Within r2SCAN+rVV10, BiAlO$_3$(11$\bar{2}$0) with a Bi$_2$Se$_3$O$_{10}$(100) overlayer is found to have a shortest distance across of 1.76 Å.
Within r2SCAN+rVV10, Cu$_2$O(110) with a BaSnO$_3$(110) overlayer is found to have a shortest distance across of 1.83 Å and an interface dipole of 0.485 eV.